At the GGA-PBEsol level, La2GaTe (space group P4/mmm) shows a volume of 31 Å³ per atom. At the GGA-PBEsol level, TaNi2P2 (space group P-3m1) shows a volume of 13 Å³ per atom. According to r2SCAN+rVV10, Nb5Pb (space group Cmmm) (+3.6% shear strain between [001] and [100]) has a density of states N(E) averaged over approximately EF ± 0.2 eV of 0.779 states/eV per atom. According to r2SCAN meta-GGA, TaNbW6 (space group P4/mmm) (+3% biaxial strain in the (001) plane) has an E_strained − E_unstrained of 46.73 meV atom⁻¹ and a ⟨σ∥⟩ (tension positive) of 14.70 GPa. At the DD-RSH-CAM level, SiH8 (space group I-4m2) shows a theoretical minimum direct energy gap of 11.70 eV. At the HSE06 hybrid DFT level, Y2Ni2O7 (space group Fd-3m) shows a Hill-averaged Poisson ratio of 0.254, a longitudinal wave speed cL in a polycrystal of 8.104 km/s, an aggregate shear-wave velocity VS of 4.654 km/s and a Debye characteristic temperature from elastic data of 701.2 K. According to GGA-PBEsol, La2Cd2Ge (space group Cmcm) (+0.75% uniaxial strain along [100]) has a volume of 27 Å³ per atom. At the r2SCAN meta-GGA level, AgAuGeO2 (space group C2/c) shows a volume of 16 Å³ per atom. According to MS-PBEl, ZrTaNi2Au2Al2 (space group P3m1) has a ΔHf of -0.5 eV per atom. According to r2SCAN meta-GGA, K3MoSe4 (space group I-43m) has a total magnetic moment per atom of 0.1 μ_B/atom. According to r2SCAN meta-GGA, RbInP (space group C2/m) has a hole effective mass (harmonic mean over directions) of 0.505 m_e, an arithmetic mean of the Voigt and Reuss shear moduli of 19.80 GPa, a VRH Young's modulus of 48.45 GPa, a Hill-averaged Poisson ratio of 0.224 and a longitudinal wave speed cL in a polycrystal of 3.559 km/s. According to r2SCAN meta-GGA, Pb5Se3Te2 (space group C2/m) (at 1.5 GPa) has a theoretical bandgap energy of 0.7 eV.